hexagonal NbP in P-6m2 was studied in WC, where its D(E) averaged from about 0.4 eV below to about 0.4 eV above EF equals 0.309 states/eV per atom.